We ran DFT (r2SCAN) on trigonal Ca8CoCu7Sn8 (space group No. 156) and found that its calculated density is 5.54 g/cm³, its formation energy with respect to competing phases is 53 meV per atom, its cohesive energy per atom is 3.56 eV/atom and its total DOS at the Fermi energy is 0.51 per eV per atom.

We ran r2SCAN+rVV10 on orthorhombic Zr2O3(C4O4) (space group No. 65) and found that its static k value is 10.2.

We ran LDA against the same mixture on tetragonal Na2AlSi (space group No. 129) (compare: mixture) and found that its LDA decomposition energy (compound minus competing-phase mixture) is 21 meV per atom.

We ran DFT (r2SCAN) on monoclinic Dy3BiGe3S12 (space group No. 9) and found that its mean atomic volume is 22.0 A^3/atom.

We ran DFT (r2SCAN) on orthorhombic YSBr (space group No. 59) and found that its magnetization M is 0.00 Bohr magnetons per atom.

When tetragonal Ra3BaN4H4 (space group No. 107) is calculated with hybrid DFT (HSE06), the calculated E_g^dir is 2.08 eV and the calculated band-gap energy (incl. SOC) is 1.89 eV.

We ran r2SCAN+rVV10 on La2Th3Sn3C (space group P63/mcm) and found that its mean atomic volume is 28.1 A^3/atom.

We ran DFT (r2SCAN) on cubic LiHo2Al (space group No. 225) and found that its calculated density is 6.38 g/cm³, its formation energy with respect to competing phases is 9 meV per atom and its total DOS at the Fermi energy is 0.63 per eV per atom.

We ran hybrid DFT (HSE06) on cubic FrMgF3 (space group No. 221) and found that its calculated band gap is 7.78 eV.

When orthorhombic TcIrB4 (space group No. 25) is calculated with r2SCAN+rVV10, the magnetization M is 0.00 Bohr magnetons per atom.

We ran r2SCAN+rVV10 on tetragonal AuI (space group No. 141) and found that its electron band mass is 0.23 m_0.

We ran DFT (r2SCAN) on cubic BaTl (space group No. 221) and found that its E_f is -0.53 eV/atom.

We ran DFT (r2SCAN) on cubic Ni2TiIn (space group No. 225) and found that its calculated density is 8.33 g/cm³, its formation energy with respect to competing phases is 22 meV per atom, its cohesive energy per atom is 4.47 eV/atom and its total DOS at the Fermi energy is 0.87 per eV per atom.

When monoclinic BaPbP2S6 (space group No. 7) is calculated with DFT (r2SCAN), the calculated density is 3.92 g/cm³, the formation energy with respect to competing phases is 6 meV per atom and the cohesive energy per atom is 3.90 eV/atom.

When rhombohedral AgVO3 (space group No. 161) is calculated with r2SCAN+rVV10, the frequency of the lowest-lying optical mode is 82 1/cm and the ω_max(Γ) with LO–TO splitting is 889 1/cm.

We ran DFT (r2SCAN) on cubic ThPb (space group No. 225) and found that its E_f is -0.48 eV/atom.

We ran hybrid DFT (HSE06) on chalcopyrite ZnSnP2 (space group No. 122) and found that its calculated E_g^dir is 1.68 eV. In experiments on it, the band gap is 1.66 eV.

We ran DFT-PBEsol on orthorhombic Ba2PbBi2 (space group No. 71) and found that its direction-averaged CLTE (PBEsol, full QHA, T = 300 K) is 18.8 ppm/K and its magnitude ratio of negative to positive mode contributions to the CTE at 300 K (PBEsol) is 1 %.

When beta-CuI (space group No. 164) is calculated with derived from a calculation of effective masses (r2SCAN on HSE06+D3's structure, without spin-orbit coupling), the average in-plane hole effective mass (r2SCAN) is 1.96 m_0.

We ran derived from r2SCAN and from Eliashberg theory (on PBEsol's linear response) on cubic ZrTc2 (space group No. 227) and found that its thermodynamic critical field μ₀H_c(T = 0 K) is 437 mT.

When monoclinic HgV2O6 (space group No. 12) is calculated with r2SCAN, of the electrons alone, at long wavelengths, the refractive index (RI) is 2.233 and the optical birefringence is 0.236.

When cubic NaYRuH6 (space group No. 216) is calculated with DFT (r2SCAN), the E_f is -0.59 eV/atom.

When hexagonal CsAs (space group No. 189) is calculated with r2SCAN+rVV10, the calculated band gap is 0.90 eV.

We ran DFT (r2SCAN) on AuTe2Br (space group Cmcm) and found that its spin polarization P of the electric current (P < 0 for minority spin) is 0.0 %, its smallest principal value of the plasma frequency tensor is 0.21 eV, its highest plasma energy ħω_p calculated with r2SCAN is 2.02 eV, its bulk resistivity times mean free path, ρ_0λ is 145.1 10⁻¹⁶ Ω m², its ρλ along the best axis is 87.2 10⁻¹⁶ Ω m² and its rms electron velocity at the Fermi level is 5.60 10⁵ m/s.

We ran DFT (r2SCAN) on hexagonal YPtP (space group No. 187) and found that its E_f is -1.52 eV/atom.

We ran time-dependent LDA on AcAl3S6 (space group R3) and found that its main EELS peak energy (TDDFT) is 19.7 eV.

When Li3Ca4RhN4 (space group Cmmm) is calculated with DFT (r2SCAN), the mean atomic volume is 15.7 A^3/atom.

We ran rev-vdW-DF2 on hexagonal KAs4O6Cl (space group No. 191) and found that its magnetization M is 0.00 Bohr magnetons per atom.

When rhombohedral YThSe2 (space group No. 166) is calculated with DFT (r2SCAN), the solar absorptance of a flat surface is 35 %, the −ε′/ε″ (633 nm) is 1.14, the 633 nm reflectivity is 64 %, the light transmittance τ_v of a layer of thickness 10 nm under daylight illumination is 57 %, the polarization contrast in reflectance at 633 nm is 7 points and the mean imaginary relative permittivity ε″ due to interband transitions in the 800–2500 nm range is 22.4.

We ran r2SCAN, of the electrons alone, at long wavelengths on Cs3LuGe3O9 (space group Cmcm) and found that its refractive index (RI) is 1.714 and its optical birefringence is 0.046.

We ran r2SCAN, of the electrons alone, at long wavelengths on orthorhombic Cs2PoS2 (space group No. 71) and found that its refractive index (RI) is 2.376 and its optical birefringence is 0.941.

When Sb4O5 (space group I-4m2) is calculated with DFT (r2SCAN), the calculated Kane energy at the minimum direct band gap is 0.40 eV.